Simulation summary

When electron-impact cracking of RhCl2Br gas to RhCl2⁺ + Br + 2e⁻ is calculated with B2GP-PLYP-D3(BJ)//ωB97X-D3(BJ) (remark: not checked against measurements; a ground state's spin is unsure), the thermochemical threshold at 0 K is 11.79 eV.
When the dissociative attachment process e + SbH2I → H + SbHI⁻ in the gas phase is calculated with B2GP-PLYP-D3(BJ)//ωB97X-D3(BJ) (remark: not checked against measurements), the thermochemical threshold at 0 K is 0.85 eV.
When the gas-phase ion-pair formation e⁻ + MeNO2 → NO2⁻ + CH3⁺ + e⁻ (parent molecule: nitromethane) is calculated with r2SCAN-D4//ωB97X-D3(BJ) (remark: not checked against measurements), the thermochemical threshold at 0 K is 10.47 eV.
We ran B2GP-PLYP-D3(BJ)//ωB97X-D3(BJ) on fragmentation of a free HfO molecule into atomic hafnium and the O⁻ anion upon electron capture (remark: not checked against measurements; includes a large, rough spin-orbit shift; an atom's spin-orbit lowering may be too small) and found that its thermochemical threshold at 0 K is 7.11 eV.
When the gas-phase electron-impact dissociative ionization ReOF + e⁻ → F⁺ + ReO + 2e⁻ is calculated with B2GP-PLYP-D3(BJ)//ωB97X-D3(BJ) (remark: not checked against measurements; a ground state's spin is unsure; lacks the spin-orbit correction), the thermochemical threshold at 0 K is 23.27 eV.
We ran B2GP-PLYP-D3(BJ)//ωB97X-D3(BJ) on electron-impact cracking of ScCl2Br gas to ScCl2⁺ + Br + 2e⁻ (remark: not checked against measurements) and found that its thermochemical threshold at 0 K is 11.68 eV.
When the gas-phase dissociative electron attachment e⁻ + HfCl2(NEtMe) → HfCl(NEtMe) + Cl⁻ is calculated with B2GP-PLYP-D3(BJ)//ωB97X-D3(BJ) (remark: not checked against measurements; the spin-orbit correction may lower a closed shell slightly too much), the thermochemical threshold at 0 K is 1.67 eV.
When the gas-phase ion-pair formation e⁻ + AlMe2(dmae) → AlMe2⁻ + dmae⁺ (rearranged) + e⁻ (dmae: 2-dimethylaminoethoxo) is calculated with PBE0-D3(BJ)//ωB97X-D3(BJ) (remark: not checked against measurements), the thermochemical threshold at 0 K is 9.80 eV.
We ran B2GP-PLYP-D3(BJ)//ωB97X-D3(BJ) on the reaction CoHCl(g) + e⁻ → CoCl(g) + H⁻(g) (remark: not checked against measurements; spin-contaminated; an electronic state is unsure) and found that its thermochemical threshold at 0 K is 2.55 eV.
We ran ωB97M-V//ωB97X-D3(BJ) on the gas-phase ion-pair formation e⁻ + ZnCpCl → ZnCp⁺ + Cl⁻ + e⁻ (remark: not checked against measurements) and found that its thermochemical threshold at 0 K is 8.28 eV.
We ran PBE0-D3(BJ)//ωB97X-D3(BJ) on the gas-phase DEA channel S(OH)2 + e⁻ → S(OH)⁻ + OH (remark: not checked against measurements) and found that its thermochemical threshold at 0 K is 1.60 eV.
When the gas-phase electron-impact dissociative ionization CF3O + e⁻ → F⁺ + COF2 + 2e⁻ (parent molecule: trifluoromethoxy radical) is calculated with B2GP-PLYP-D3(BJ)//ωB97X-D3(BJ) (remark: not checked against measurements), the thermochemical threshold at 0 K is 18.32 eV.
We ran ωB97M-V//ωB97X-D3(BJ) on the gas-phase ion-pair formation e⁻ + BCl3(NCMe) → BCl2(NCMe)⁺ + Cl⁻ + e⁻ (NCMe: acetonitrile) (remark: not checked against measurements) and found that its thermochemical threshold at 0 K is 6.41 eV.
We ran B2GP-PLYP-D3(BJ)//ωB97X-D3(BJ) on the gas-phase DEA channel Mg(NCO)2 + e⁻ → Mg(NCO)⁻ + NCO (remark: not checked against measurements) and found that its thermochemical threshold at 0 K is 3.27 eV.
We ran CCSD(T)//ωB97X-D3(BJ) on the gas-phase reaction e + SeBr → Se⁺ + Br + 2e (remark: not checked against measurements) and found that its thermochemical threshold at 0 K is 11.80 eV.
When the gas-phase dissociative electron attachment e⁻ + TiCl3(OSiMe3) → TiCl2(OSiMe3)⁻ + Cl is calculated with B2GP-PLYP-D3(BJ)//ωB97X-D3(BJ) (remark: not checked against measurements), the thermochemical threshold at 0 K is 2.76 eV.
When the reaction GeCl2(CO)(g) + e⁻ → GeCl(CO)(g) + Cl⁻(g) is calculated with PBE0-D3(BJ)//ωB97X-D3(BJ) (remark: not checked against measurements), the thermochemical threshold at 0 K is 0.09 eV.
We ran r2SCAN-D4//ωB97X-D3(BJ) on fragmentation of a free BiI molecule into atomic bismuth and the I⁻ anion upon electron capture (remark: not checked against measurements) and found that its thermochemical threshold at 0 K is -0.81 eV.
When the gas-phase dissociative ionization e⁻ + AlF3(NCMe) → AlF3 + MeCN⁺ + 2 e⁻ (NCMe: acetonitrile) is calculated with B2GP-PLYP-D3(BJ)//ωB97X-D3(BJ) (remark: not checked against measurements), the thermochemical threshold at 0 K is 13.42 eV.
We ran ωB97M-V//ωB97X-D3(BJ) on the OH⁺ + SnF(OH)2 + 2e⁻ fragmentation channel of gas-phase SnF(OH)3 under electron impact (remark: not checked against measurements) and found that its thermochemical threshold at 0 K is 16.66 eV.
When the electron-induced dipolar dissociation of gaseous Al(SiCl3)Cl2 into Cl⁻ and Al(SiCl3)Cl⁺ is calculated with CCSD(T)//ωB97X-D3(BJ) (remark: not checked against measurements), the thermochemical threshold at 0 K is 8.61 eV.
When the gas-phase ion-pair formation e⁻ + Mo(NH3) → Mo⁻ + NH3⁺ + e⁻ is calculated with PBE0-D3(BJ)//ωB97X-D3(BJ) (remark: not checked against measurements; a ground state's spin is unsure), the thermochemical threshold at 0 K is 9.91 eV.
We ran r2SCAN-D4//ωB97X-D3(BJ) on the gas-phase reaction e + CBr → Br⁺ + C + 2e (remark: not checked against measurements) and found that its thermochemical threshold at 0 K is 15.40 eV.
When the gas-phase dissociative ionization e⁻ + AlMe(SH) → Al(SH)⁺ + CH3 + 2 e⁻ is calculated with ωB97M-V//ωB97X-D3(BJ) (remark: not checked against measurements), the thermochemical threshold at 0 K is 10.15 eV.